{"formula": "α-cristobalite SiO2(101) surface with 4.9 single silanol groups per nm²", "case": "Si atom (in C8H11O2Si; bonded to 2 O and C, and to O of the surface) of the adsorbed product of the step O-H* + SiPh(OMe)3 → O-SiPh(OMe)2* + MeOH, coverage 0.61 per nm²", "xc": "PBEsol ΔSCF on r²SCAN+rVV10 geometries", "remark": "its lab check passed, but had no case like this; the product may have lower forms", "Si 2p3/2 binding energy (referenced to the vacuum level of the adsorbate-free surface, calibrated to one measured line) [eV]": 107.73, "XPS chemical shift of Si 2p3/2 from the substrate component [eV]": -0.67}
{"formula": "clean (001) face of TiSi2 in the C54 structure", "case": "Si atom (bonded to N and 3 C) of intact adsorbed SiMe3(NMe2), coverage 0.64 per nm²", "xc": "RPBE ΔSCF on r²SCAN+rVV10 geometries", "remark": "its lab check passed, but had no case like this; the thin slab distorts; the surface is metastable, as it has a lower form; a bond of the surface opens; the hole is probably overscreened in this small cell", "binding energy of the Si 2p3/2 photoemission line (zero at the Fermi level, calibrated using one measured line) [eV]": 101.67, "XPS chemical shift of Si 2p3/2 from the substrate component [eV]": 2.59}